At the mBEEF level, bismuth selenoiodide (P21/m) ((100) in-plane biaxial strain of +1%) shows a hole mass (harmonic mean over directions) of 2.759 m_e.

At the r2SCAN+D3(BJ) level, β-V2O5 (P21/m) (+1% uniaxial strain along [010]) shows a hole mass (harmonic mean over directions) of 2.311 m_e, an energy relative to the unstrained cell of 0.810 meV/atom and a uniaxial stress, positive in tension of 2.392 GPa.